* In₂B₂N₃As in Pmm2: DFT-LDA (remark: doubtful: it includes the strain energy of another functional's geometry) ΔE_f -0.14 eV/atom
* GaBr₂I in P6₃/mmc: GGA-PBEsol theoretical E_gap 0.78 eV
* CsClI₆ in R3̄m: DFT-LDA volume per atom 41.5 A^3/atom
* Mg5ZnS2Te4 in P3m1, +1.2% biaxial strain in the (0001) plane: GGA-PBEsol lowest q = 0 optical phonon frequency ν_opt (minus sign if imaginary) 22.88 cm^-1
* CoAl₅ in I4/mcm: SevenNet-l3i5 (machine-learned potential) ΔE_f -0.34 eV/atom
* Ti₅Pt in Cmmm: HSE average DOS within approximately ±0.2 eV of the Fermi level 0.769 states/eV per atom
* In₄Ga₃AlAs₈ in P4̄m2: r²SCAN ΔE_f -0.42 eV/atom
* Zr2AgCu in P4mm, on the lattice of Ti2AgCu: GGA-PBEsol average DOS within approximately ±0.2 eV of the Fermi level 0.519 states/eV per atom, average electron speed at the Fermi level 5.269 10⁵ m/s, free-carrier plasma energy averaged over all directions 5.467 eV, in-plane Drude plasma frequency 5.538 eV, intraband plasma energy for polarisation parallel to the c axis 5.323 eV, (ρλ)_avg over directions 9.867 10⁻¹⁶ Ω m²
* Al₆PAs₅ in P3m1: GGA-PBEsol polycrystalline shear wave velocity 3.344 km s⁻¹, θ_D from the mean sound velocity 393.2 K
* GeF₄ in I4̄3m, at 2 gigapascals: HSE06+D3 theoretical smallest valence-to-conduction band gap at the same k-point 8.237 eV
* B₃P₂Sb in Imm2: r²SCANh theoretical E_gap 1.22 eV
* Cs₂CoS₂F in P3̄m1, uniaxial strain ∥ [0001]: +0.75%: r²SCAN+rVV10 volume per atom 21.8 A^3/atom
* Nb₆IrSn in Pm3̄: GGA-PBEsol volume per atom 17.4 A^3/atom
* Ca₂PtH₄ in I4/mmm: GGA-PBEsol (remark: doubtful: the k-mesh, or the interpolation on it, may be too coarse) low-frequency dielectric constant 45.6
* GeSi₁₀C in P3m1, (0001) in-plane biaxial strain of -3%: GGA-PBEsol lowest q = 0 optical phonon frequency ν_opt (minus sign if imaginary) 61.50 cm^-1
* In₂Te₅ in I4/m: DFT-LDA θ_D from the mean sound velocity 171.8 K
* Ca₂InGaN₂ in P4mm: HSE ΔE_f -0.61 eV/atom
* Cd₄SSe₂Te in P4̄m2: DFT-LDA lowest q = 0 optical phonon frequency ν_opt (minus sign if imaginary) 29.98 cm^-1
* LaScOs in P4/nmm: GGA-PBEsol lowest q = 0 optical phonon frequency ν_opt (minus sign if imaginary) 67.91 cm^-1, ab-plane electron-phonon resistivity at 300 K 50.93 μΩ·cm, ρ_c (phonon-limited, 300 K) 34.25 μΩ·cm, electron-phonon interaction constant lambda 0.379, electronic mean free path ℓ at 300 K 4.797 nm
* herzenbergite (SnS), (001) in-plane biaxial strain of -3%: r²SCAN theoretical E_gap 1.05 eV; vs measured: unstrained SnS (orthorhombic, Pnma): band gap 1.08 eV (single crystal, 300 K, indirect, optical absorption)
* B₂AsSb in P4̄m2, -2.25% axial strain along [001] at fixed cross-section: HSE theoretical smallest valence-to-conduction band gap at the same k-point 1.305 eV
* Ta₂W₂Ag in I4/mmm, using the Ta₂W₂Ru cell parameters: MACE-MPA-0 (machine-learned potential) lowest q = 0 optical phonon frequency ν_opt (minus sign if imaginary) 93.93 cm^-1
* GaAl₃SbAs₃ in Pmm2: r²SCAN electron band mass 0.20 m_e
* PtV₂Si₂ in P4/mbm: r²SCAN D_calc 8.773 g/cm³, ⟨d_NN⟩ 2.397 Å, unit-cell edge length a 6.196 Å, c lattice constant 3.482 Å, ⟨d_NN⟩ (V site, 13-fold coordination) 2.783 Å
* Zr₂TiSe₃H₃I₃ in Cm: MS-B86bl (remark: doubtful: it includes the strain energy of another functional's geometry) ZrSeHI–TiSeHI mixing energy (R3m endmembers as reference) 9.628 meV/atom
* Ta₅Cr in P4/mmm: DFT-LDA volume per atom 16.2 A^3/atom
* K₂CaCdP₂ in P4̄m2: r²SCAN (remark: doubtful) m_h* (harmonic average over directions) 0.959 m_e
* YSeF in Pnma: MS0 (remark: doubtful: it includes the strain energy of another functional's geometry) ΔE_f -3.03 eV/atom
* HfTi₂IrAu₂Al₃ in Amm2: GGA-PBEsol average DOS within approximately ±0.2 eV of the Fermi level 0.643 states/eV per atom, G_VRH 63.55 GPa, Young's modulus (Voigt–Reuss–Hill average) 167.7 GPa, ν_H 0.320, polycrystalline longitudinal elastic wave velocity v_l 4.795 km s⁻¹, polycrystalline shear wave velocity 2.470 km s⁻¹
* Ti₃Mn in Immm: r²SCAN ΔE_f -0.08 eV/atom
* Fr₂BaSrF₆ in Fm3̄m, (111) in-plane biaxial strain of +1%: r²SCAN lowest q = 0 optical phonon frequency ν_opt (minus sign if imaginary) -63.89 cm^-1
* SiC in Pnnm: HSE theoretical smallest valence-to-conduction band gap at the same k-point 2.847 eV; vs measured: SiC (cubic, F-43m): smallest direct gap 6.0 eV (300 K)